DFT results

ScIn3S6 [R3]; DD-r2SCANH with spin-orbit coupling; calculated E_gap 2.7 eV
rhombohedral TiVC2 (titanium vanadium carbide) [R-3m, no. 166], (10-14) face; BEEF-vdW, on RPBE's structures; energy of adsorption Ead of hydrogen at the BEEF-vdW level 0.03 eV; adsorption energy ΔE_ads of OH calculated with the BEEF-vdW functional -0.18 eV; BEEF-vdW adsorption energy of H relative to that of OH 0.21 eV
Tl2ZrTe3 [P21/m]; r2SCAN; formation energy -0.7 eV atom⁻¹
monoclinic intermetallic Co2Ir [Cm, no. 8]; r2SCAN+rVV10; density ρ 14.23 g/cm^3; energy relative to competing phases 28 meV atom⁻¹; cohesive energy of the solid 5.83 eV atom⁻¹; electronic DOS g(EF) 0.78 per eV per atom
cubic Zr3SnO8 (zirconium tin oxide) [P-43m, no. 215], (111) face; r2SCAN (remark: with the NH3 split); adsorption energy for NH3 bound to a cationic metal or metalloid centre -1.67 eV
tetragonal TaON [I41md, no. 109]; r2SCAN; ε_elec from r2SCAN 6.69
triclinic Sr24W7PO48 [P-1, no. 2]; r2SCANh; volume 14 Å^3/atom
orthorhombic Zr6O11 (zirconium oxide) [Pmm2, no. 25], H in an interstitial position; r2SCAN, against HSE06's band edges; defect formation energy of interstitial hydrogen in the +1 charge state for EF at the top of the valence band -0.95 eV
orthorhombic intermetallic Nd2Ir (010) surface [Pnma, no. 62]; r2SCAN; vacuum work function 2.7 eV
cubic ordered In1.5Ga0.5O3 [Ia-3, no. 206]; derived from HSE06, and from the study of doping limits (r2SCAN, against HSE06's band edges); width of the Fermi-level window between the doping limits 3.37 eV
Ta3Sb [Pm-3n], (211) surface; r2SCAN (remark: on (211), with the saddle 0.45 eV below the gas); dissociative adsorption barrier of gas-phase H2 (r2SCAN) 0 eV
tetragonal CuInSiTe4 (100) surface [I-4, no. 82]; r2SCAN+rVV10; ionization energy 5.2 eV
rhombohedral intermetallic Fe7Al3 [R-3m, no. 166]; r2SCAN; total magnetic moment per atom 1.7 μB per atom
Ta2Cu [P4/nmm], (001) surface; RPBE; DFT (RPBE) adsorption energy for O* -1.39 eV
triclinic NiAsO3 [P1, no. 1]; r2SCAN+U, with HSE06's ε∞; static εr 9
monoclinic Ti8CN2 [C2/m, no. 12], dilute S dopant; r2SCAN; S solution energy E_sol -2.85 eV; ΔH_sol(S) at saturation 0.83 eV; V(cell with one S solute) − V(pristine cell) 12.0 Å3
orthorhombic intermetallic Mg2Pd3Au [Cmmm, no. 65]; r2SCAN+rVV10; shear modulus 50 GPa; Young's modulus 134 GPa
tetragonal AgHg2InS4 (silver mercury indium sulfide) [I-42m, no. 121]; r2SCAN+rVV10; shear modulus 13 GPa; Young's modulus 36 GPa
orthorhombic BeGeN2 [Pna21, no. 33], H in an interstitial position; the study of a defect (r2SCAN, against HSE06's band edges); defect formation energy E_f (EF at midgap, most favorable chemical potentials) 2.23 eV
AgRhTe4 [P21/c], (010) surface; RPBE; adsorption energy of intact O2 (RPBE) -0.14 eV
cubic intermetallic Pr12Ni6In [Im-3, no. 204]; r2SCAN; formation energy -0.3 eV atom⁻¹
orthorhombic ZrMo3B2C2 [Amm2, no. 38]; r2SCAN; formation energy -0.5 eV atom⁻¹
monoclinic Lu12Y11MoO26(O2)11 [Cm, no. 8]; r2SCAN (remark: the magnetic order is undecided); maximum local magnetic moment 0.42 μ_B; magnetisation μ0M 0.01 T; lowest energy among non-FM spin configurations, referenced to FM 0.0 meV per magnetic atom
orthorhombic intermetallic BaCaZn [Cmcm, no. 63]; HSE06; calculated E_gap 0.0 eV